Simulation summary

With r²SCAN, we obtain for Gd<sub>4</sub>N<sub>2</sub>S<sub>3</sub> (No. 12) a largest spin moment within a sphere of 6.84 μB.